- hexagonal BaSr2Ga2Al3 (#194): HSE03 density of states within about 0.4 eV of the Fermi level 0.348 states/eV per atom
- trigonal Hf3Au2CuAl3 (#157), Al_Hf^{×}, supercell size: 27 atoms: r2SCAN meta-GGA density of states within about 0.4 eV of the Fermi level 0.384 states/eV per atom
- orthorhombic Pd3Au4 (#71), Pd_Au^{×} (next to 4 Au and 8 Pd), Au-rich case, periodic cell with 35 atoms: GGA-PBEsol formation energy 0.43 eV
- tetragonal Cs2IrClBr5 (#107), Cl_Br^{×} (site 2 of 2), 36-atom supercell, referenced to the pure elements: GGA-PBEsol formation energy -0.23 eV